1. HgAu2Se2 (Cmce): r2SCAN formation energy -0.16 eV per atom
2. palladium chloride (PdCl2) (C2/m, no. 12): HSE06+D3 formation energy -0.65 eV per atom [experiment: PdCl2 (phase not stated): formation enthalpy = -45.4 kcal/mol, or -0.656 eV/atom (298 K)]
3. cubic perovskite RbHgF3 (Pm-3m): r2SCAN+rVV10 formation energy -2.19 eV per atom
4. potassium ruthenium tungsten oxide (KRuWO6) (P4/nmm, no. 129): r2SCAN formation energy -1.79 eV per atom
5. iron cobalt germanide (Fe5CoGe6) (P2/m, no. 10): r2SCAN formation energy 0.01 eV per atom
6. ZrIn4 intermetallic (Cmcm, no. 63): r2SCAN formation energy -0.20 eV per atom
7. Cs2CeCl6 (Fm-3m): PBE formation energy -2.11 eV per atom [experiment: Cs2CeCl6 (phase not stated): formation enthalpy = -1974.1 kJ/mol (298 K)]
8. magnesium vanadium oxide (MgVO3) (P-1, no. 2): PBE formation energy -2.49 eV per atom
9. zirconium aluminum carbide (Zr3Al4C6) (R-3m, no. 166): r2SCAN formation energy -0.58 eV per atom
10. GeSb3AsTe4 (P3m1, no. 156): r2SCAN+D4 formation energy -0.06 eV per atom
11. Zr3O5(SO4) (P-3, no. 147): r2SCAN+rVV10 formation energy -3.04 eV per atom
12. hafnium platinum arsenide (HfPt5As) (P4/mmm, no. 123): r2SCAN formation energy -0.77 eV per atom
13. lanthanum nickel phosphide (LaNiP) (P63/mmc, no. 194): PBE formation energy -1.19 eV per atom
14. Ac2AgCd intermetallic (Fm-3m, no. 225): r2SCAN formation energy -0.30 eV per atom
15. scandium nickel aluminum silicide (Sc3NiAl3Si2) (P-62m, no. 189): r2SCAN formation energy -0.77 eV per atom
16. LiPd2Cu intermetallic (Fm-3m, no. 225): PBE formation energy -0.29 eV per atom